r²SCAN gives K2FeTe2 (Ibam) a largest atomic magnetic moment of 3.38 μ_B, a saturation magnetization of 0.00 T and an energy by which FM order is favored over the best competing order of -3.5 meV per magnetic atom.

r²SCAN+rVV10 predicts that Pb2F3 (P4/nmm) has a ρ_calc of 8.57 g/cc, an energy above the convex hull of competing phases of 194 meV atom⁻¹, a cohesive energy per atom of 3.91 eV/atom and a density of states at the Fermi level of 0.18 per eV per atom.

GGA-PBEsol gives CaF2-type CoSi2 a calculated Eg of 0.00 eV.

r²SCAN+rVV10 gives Ba2SmMgN3 (P21) a ρ_calc of 6.04 g/cc and an energy above the convex hull of competing phases of 71 meV atom⁻¹.